First-principles data

amorphous form of InGaZnO₄, Zn atom (bonded to 5 O; 3.62 Å from the defect) at an O vacancy (charge +2; the missing O was bonded to 3 In and 1 Ga; nearest metals In at 2.2 Å, Ga at 2.4 Å, In at 2.4 Å, In at 2.6 Å and Ga at 3.4 Å) / r²SCAN (remark: not checked against measurements; a learned potential made the glass; without the cell's charged background, about 0.2 eV higher per unit of positive charge; with the core hole its sign may differ) / Zn 1s binding energy shift in the initial-state approximation, relative to the Zn mean in the pristine film 0.28 eV / Zn 1s binding energy shift without final-state effects, relative to the same atom in the absence of the defect 0.35 eV